ZnSe, H migration by the interstitial mechanism, zinc-blende, charge +1 by CCSD(T) embedded in RPA+ (remark: this method missed its lab check) => E_mig for diffusion in three dimensions 0.61 eV